DFT results

Crystal & Symmetry & Case & Method & Remark & Ionization potential (IP) [eV] \\
\hline
KPrF4 & No. 62 & (100) face, outermost layer half a layer of F, subsurface 2 F and F, from the bulk band edges & r²SCAN & 4f levels left out & 8.6 \\
SrFe(AsO4)2 & No. 12 & (100) face, outermost layer O, subsurface O and As, from the bulk band edges & r2SCAN+U & - & 8.1 \\
CdZr4(PO4)6 & No. 148 & (0001) face, outermost layer Zr, subsurface 3 O, from the bulk band edges & r²SCAN & - & 7.7 \\
CaIn2As2 & No. 166 & (0001) face, outermost layer In, subsurface As, from the bulk band edges & HSE & - & 4.2 \\
α-B & - & (10-14) face, outermost layer B, subsurface B, from the bulk band edges & r²SCAN & - & 5.3 \\
AgCuIn2S4 & I-4 & (102) surface, ending in AgCuIn2S3 over S, from the bulk band edges & r²SCAN & - & 5.5 \\
SbOCl & No. 14 & (100) face, outermost layer Cl, subsurface Sb and Cl, from the bulk band edges & r²SCAN & - & 7.1 \\
Ca4AsNSe & I4mm & (110) surface, ending in half a plane of Ca over Ca2AsNSe, from the bulk band edges & HSE & - & 2.5 \\
Ga7Te10 & No. 155 & (01-12) face, outermost layer Ga, subsurface Ga and Te, from the bulk band edges & HSE & - & 5.3 \\
CsSmS2 & No. 166 & (10-11) face, outermost layer half a layer of Cs, subsurface S, from the bulk band edges & r2SCAN+rVV10 & 4f levels left out & 4.3 \\
baddeleyite-type NbON & No. 14 & (11-1) face, outermost layer O, subsurface N, from the bulk band edges & r²SCAN & - & 6.7 \\
KNaFeSi4O10 & No. 2 & (001) face, outermost layer O, subsurface O and NaFe, from the bulk band edges & r2SCAN+U & - & 5.2 \\